[DFT-r2SCAN] SrHgPb(11-20) surface (No. 186), film thickness 5.0 Å: E_vac − E_CBM = 3.08 eV